According to harmonic transition-state theory on optB88-vdW//rev-vdW-DF2, the elementary step SiCl4* → SiCl3* + Cl* on the Co/Si-terminated CoSi(100) surface precovered by 2.6 acac nm⁻² (1.56 nm² cell, acac: acetylacetonate) (remark: the same calculation in rev-vdW-DF2 missed its lab check on clean surfaces' barriers; may be too fast, as any rise to the separated fragments isn't counted) has a log10 of the forward rate constant in s⁻¹ (200 °C) of -1.4, a log10 of the forward rate constant in s⁻¹ (300 °C) of 1.2, a log10 of the forward rate constant in s⁻¹ (400 °C) of 3.0 and a log10 of the reaction probability per collision from the gas (300 °C, if the layer doesn't block it) of -9.6. According to LAK on r2SCAN geometries, BAs (F-43m) at 3.12% S occupancy of the As site (1.1×10²¹ S atoms per cm³) (periodic neutral impurities, r2SCAN lattice of the undoped host, spin-orbit coupling neglected) (remark: not checked against measurements) has a Fermi level above the conduction band edge (undoped host with as many electrons in rigid bands) of 0.292 eV and a density of states at the Fermi level (undoped host with as many electrons in rigid bands) of 6.6e+21 per eV per cm³.